DFT results

| Compound | Case | Theory | Remark | Pt-C distance in the transition state (breaking bond) [Å] | Magnitude of the transition state's imaginary frequency (rigid slab) [cm-1] | Net Bader charge on the adsorbate in the transition state [e] | Zero-point correction to the forward barrier [eV] |
|---|---|---|---|---|---|---|---|
| scission of surface-bound Pt(CH₂CHCH₂)(CH₂CHCH) into surface-bound Pt(CH₂CHCH₂) and CH₂CHCH on Pt(111) | - | rev-vdW-DF2 | - | 2.64 | 184 | 0.07 | -0.03 |
| the reaction Pt(CO)* → Pt* + CO* on Si-terminated PtSi(011) (axes b < a < c) precovered with 12.7 Pt per nm² | 1.58 nm² cell | rev-vdW-DF2 | the layer has a lower arrangement that the search missed; the barrier may be too high, as the path starts above the reactants' lowest state; the surface itself rearranges; counts from the reactant's rearranged layer; the top may be too high, as its layer is in a higher form than the reactant's; the layer is metastable | 2.67 | 66 | -0.67 | -0.02 |